Simulation summary

La2IrPd (P4/mmm) by PET-OMAD-S (machine-learned potential) => compression modulus 86 GPa
Ti6In2N (P4/mmm) by PET-OMAD-S (machine-learned potential) => compression modulus 123 GPa
MnNiSe3 (R-3) by PET-OMat-S (machine-learned potential) => compression modulus 72 GPa
Ru4NiAl5 (P4/mmm) by GGA-PBEsol => compression modulus 208 GPa
Fr2ScInCl6 (Fm-3m) by PET-MAD-S 1.6 (machine-learned potential) => compression modulus 21 GPa
MgHgSe2 (Pmn21) by r²SCAN => compression modulus 49 GPa
In7GaS8 (Pm) by MACE-MPA-0 (machine-learned potential) => compression modulus 16 GPa
PdPtIn2 (P4/mmm) by GGA-PBEsol => compression modulus 149 GPa
TiTaW2Mo4 (R-3m) by GGA-PBEsol => compression modulus 262 GPa
Hf2Ta3Si4 (P21/c) by GGA-PBEsol => compression modulus 195 GPa
Cu4Hg2Si2Te7S (P1) by PET-MAD-S 1.6+D3(BJ) (machine-learned potential) => compression modulus 53 GPa
Ti4Co5Ir3 (Pm) by MACE-MPA-0 (machine-learned potential) (remark: doubtful: it relaxed to a cell whose proportions differ from the given one's by over 8%) => compression modulus 204 GPa
InAlGa2P3Sb (Pm) by r²SCAN => compression modulus 72 GPa
MgBeZn2Te4 (P3m1) by MACE-MPA-0 (machine-learned potential) => compression modulus 46 GPa
Cr12Sn3Si (Fm-3) by MACE-MPA-0 (machine-learned potential) => compression modulus 170 GPa
ZrPt4S5Se5 (Cm) by rVV10 => compression modulus 44 GPa
RuCu8 (I4/mmm) by MACE-MPA-0 (machine-learned potential) => compression modulus 145 GPa
MgY2ZnCd3 (Cm) by GGA-PBEsol => compression modulus 64 GPa
Mg2AgInSe4 (Cm) by GGA-PBEsol => compression modulus 45 GPa
Hf2Zr4S3 (P-1) by GGA-PBEsol => compression modulus 134 GPa
Au8Ag (I4/mmm) by PET-OMat-S (machine-learned potential) => compression modulus 128 GPa
Co2Pt3Cu (P4/mmm) by GGA-PBEsol => compression modulus 242 GPa
Fe10B4GaGe (I422) by MACE-MPA-0 (machine-learned potential) => compression modulus 191 GPa
Ta2Nb4CN5 (C2/m) by PET-OMAD-S (machine-learned potential) => compression modulus 303 GPa